Computed values

| Compound | Space group | Method | Permittivity at 633 nm (ε1) | Permittivity at 633 nm (ε2) |
|---|---|---|---|---|
| Cs2SeTeTl | P21/m, #11 | r²SCAN+rVV10 | 5.0 | 1.5 |
| Cu3Au-type Ni3Sn | - | r2SCAN meta-GGA | -15 | 19 |
| Rh2ScSr | P4/mmm, #123 | r2SCAN meta-GGA | -3.4 | 11 |
| Sr3CaMg2 | P4/mmm | r2SCAN meta-GGA | -4.4 | 4.9 |